Computed values

PBE+U run on Ba₄HfCr₃O₁₂ [Cmmm] finished: maximum site-projected spin moment = 2.240 μB
PET-OMat-S (machine-learned potential) run on Pd₅Cu₂ [C2/m], +3.6% shear strain between [100] and [010] finished: E(ε) − E(0) = 4.436 meV atom⁻¹, σ_shear = 2.731 GPa